Co4Fe2MnTaAs4 (Pm) | PBEsol+SOC | D(E) averaged from about 0.4 eV below to about 0.4 eV above EF 0.806 states/eV per atom | largest single-site spin moment (m_max) 3.186 μB | maximum on-site orbital magnetic moment (absolute value) 0.084 μB
Mg2Ni10AsP3 (C2) | HSE03 | D(E) averaged from about 0.4 eV below to about 0.4 eV above EF 0.416 states/eV per atom
AlNb4C2As (P-6m2), neutral Al interstitial, periodic cell with 32 atoms | LAK | D(E) averaged from about 0.4 eV below to about 0.4 eV above EF 0.368 states/eV per atom
ZnAgCuPt6 (Fmm2) | r2SCAN+SOC | D(E) averaged from about 0.4 eV below to about 0.4 eV above EF 0.762 states/eV per atom
W2Ir3Co3 (P-6m2), neutral Ir-on-Co antisite, 24-atom cell | PBEsol | D(E) averaged from about 0.4 eV below to about 0.4 eV above EF 0.723 states/eV per atom | electron spin polarization in an energy window around EF 2.97 % | largest single-site spin moment (m_max) 0.510 μB
D022 Pd3Ta (I4/mmm), Sn substitutional on Ta, 20% Sn doping | r2SCAN+SOC | D(E) averaged from about 0.4 eV below to about 0.4 eV above EF 0.388 states/eV per atom
Mo2V9 (C2/m), Zr substitutional on vanadium (site 3 of 5), 11.1% Zr doping | HSE06 | D(E) averaged from about 0.4 eV below to about 0.4 eV above EF 0.899 states/eV per atom
Ir4MnLa2As3 (P-4m2), P substitutional on As (4-fold site), site fraction 1/9 | PBEsol (remark: not the ground state) | D(E) averaged from about 0.4 eV below to about 0.4 eV above EF 0.549 states/eV per atom | electron spin polarization in an energy window around EF 6.70 % | M_tot per cell 5.661 μB | largest single-site spin moment (m_max) 2.036 μB
Sn3Au6Pd7 (P4/mmm), neutral antisite Au on the Sn sublattice (next to 4 Au and 8 Pd), periodic cell with 32 atoms | HSE06 | D(E) averaged from about 0.4 eV below to about 0.4 eV above EF 0.248 states/eV per atom
Fe2CoNi5 (Pbam), neutral Co-on-Ni antisite (site 3 of 3), 32-atom cell | r2SCAN | D(E) averaged from about 0.4 eV below to about 0.4 eV above EF 0.543 states/eV per atom | electron spin polarization in an energy window around EF -50.28 % | M_tot per cell 45.69 μB | largest single-site spin moment (m_max) 3.124 μB
Zn2AgPd (Fm-3m), Pt substitutional on Pd, site fraction 1/8 | r2SCAN | D(E) averaged from about 0.4 eV below to about 0.4 eV above EF 0.292 states/eV per atom
TaRh (P4/nmm), neutral O interstitial, 32-atom cell | HSE03 | D(E) averaged from about 0.4 eV below to about 0.4 eV above EF 0.646 states/eV per atom
ZrPtSi2 (P21/m), neutral Si vacancy (8-fold site), 32-atom cell | HSE06 | D(E) averaged from about 0.4 eV below to about 0.4 eV above EF 0.283 states/eV per atom
Al6Ni2CoRu3 (I4/mmm) | SCAN+rVV10 | D(E) averaged from about 0.4 eV below to about 0.4 eV above EF 0.233 states/eV per atom
BaPd2Al3 (P6/mmm) | HSE06 | D(E) averaged from about 0.4 eV below to about 0.4 eV above EF 0.535 states/eV per atom
Al4Ni5Sc (P4/mmm), Ag substitutional on Ni (14-fold site), site fraction 1/20 | LDA | D(E) averaged from about 0.4 eV below to about 0.4 eV above EF 0.497 states/eV per atom
Al3MnBa (Pm-3m) | LDA | D(E) averaged from about 0.4 eV below to about 0.4 eV above EF 0.454 states/eV per atom
ZnAu2Sc2Mg3 (P-4m2) | rVV10 | D(E) averaged from about 0.4 eV below to about 0.4 eV above EF 0.532 states/eV per atom
Sn6PtFeSr2 (Amm2) | LDA | D(E) averaged from about 0.4 eV below to about 0.4 eV above EF 0.532 states/eV per atom
Al8Ni3 (C2/m) | HSE06 | D(E) averaged from about 0.4 eV below to about 0.4 eV above EF 0.394 states/eV per atom
PdMg3Ca2 (R-3m), Zn substitutional on Mg, 8.33% Zn doping | PBEsol | D(E) averaged from about 0.4 eV below to about 0.4 eV above EF 0.629 states/eV per atom
Ru3Nb2Ti (P4/mmm), Ta substitutional on Ti, site fraction 1/4 | r2SCAN+rVV10 | D(E) averaged from about 0.4 eV below to about 0.4 eV above EF 0.869 states/eV per atom
rocksalt hafnium nitride (Fm-3m), Zr substitutional on Hf, site fraction 1/27 | rev-vdW-DF2 | D(E) averaged from about 0.4 eV below to about 0.4 eV above EF 0.284 states/eV per atom
Hf4ZnGaN2 (P-6m2), Hg substituting for Zn, 1 in 4 | optB88-vdW | D(E) averaged from about 0.4 eV below to about 0.4 eV above EF 0.319 states/eV per atom
fluorite-type nickel disilicide, Be substitutional on Ni, site fraction 1/8 | HSE06 | D(E) averaged from about 0.4 eV below to about 0.4 eV above EF 0.232 states/eV per atom
Cu3Ni (C2/m), neutral vacant Cu site (site 3 of 3), periodic cell with 32 atoms | BLYP | D(E) averaged from about 0.4 eV below to about 0.4 eV above EF 0.514 states/eV per atom
Nb5Si3 (Fmmm), Mn substituting for Si (site 2 of 3), 1 in 12 | HISS | D(E) averaged from about 0.4 eV below to about 0.4 eV above EF 0.263 states/eV per atom | electron spin polarization in an energy window around EF -6.33 % | M_tot per cell 4.436 μB | largest single-site spin moment (m_max) 3.988 μB
SnPd4Ba2Sb3 (C222), Pt substitutional on Pd (site 2 of 3), site fraction 1/12 | LDA | D(E) averaged from about 0.4 eV below to about 0.4 eV above EF 0.531 states/eV per atom
ZrTa3Al2C2 (P3m1), neutral Zr vacancy, 32-atom cell | PBEsol | D(E) averaged from about 0.4 eV below to about 0.4 eV above EF 0.345 states/eV per atom
SnGaNiSiO6 (R3) | PBEsol | D(E) averaged from about 0.4 eV below to about 0.4 eV above EF 0.341 states/eV per atom | electron spin polarization in an energy window around EF -64.10 % | largest single-site spin moment (m_max) 1.348 μB
Y5As3 (P63/mcm), Hf substitutional on Y (15-fold site), site fraction 1/20 | HSE06 | D(E) averaged from about 0.4 eV below to about 0.4 eV above EF 0.542 states/eV per atom
InNi8Ca3 (R3m) | OFR2 | D(E) averaged from about 0.4 eV below to about 0.4 eV above EF 0.853 states/eV per atom